bare W(110) versus amorphous Si3N4 with 4.3 NH2 and 4.3 NH per nm², initial uptake of tris(dimethylamino)silane with no inhibitor, precursor at 10 Pa / transition-state theory on r²SCAN+rVV10 (no better than guessing on published processes) (remark: this method missed its lab check on sticking probabilities; first steps on ideal surfaces, not a film's selectivity; one patch of a glass that a learned potential made; the reference surface relaxed to a lower form; the slab has a lower form; this approach missed its lab check on selectivity; uptake on W(110) may be too high) / log10 of the W(110)/Si3N4 uptake rate ratio at 150 °C 12.7 / log10 of the W(110)/Si3N4 uptake rate ratio at 250 °C 11.6 / log10 of the W(110)/Si3N4 uptake rate ratio at 350 °C 10.8
N on O's site in amorphous InGaZnO4 (cooled at 270 K/ps), at an O site originally bonded to Ga at 1.87 Å, Ga at 1.92 Å, In at 2.18 Å, Zn at 2.22 Å / HSE06 (relaxed in HSE06) (remark: a learned potential made the glass; not checked against measurements, and a related check on crystals missed; one site in one model; may include the glass's own relaxation) / (0/−) thermodynamic transition level below the conduction band edge 1.00 eV / (0/−) thermodynamic transition level above the valence band edge 1.38 eV
gas-phase dissociative ionization e⁻ + Zn(CH2Ph)Cl → Zn(CH2Ph) + Cl⁺ + 2 e⁻ / B2GP-PLYP-D3(BJ)//ωB97X-D3(BJ) (remark: not checked against measurements) / thermochemical threshold at 0 K 17.38 eV
bare Mo(110) slab, reaction MoOF4 → MoOF3* + F* at a full inhibitor layer of aniline (bound by aniline → C6H6N* + ½ H2; 2.6 per nm²), surface cell area 1.54 nm² / r²SCAN+rVV10 (remark: the inhibitors move aside, over an unknown barrier) / qB(reacting F, TS) from Bader charge analysis -0.74 e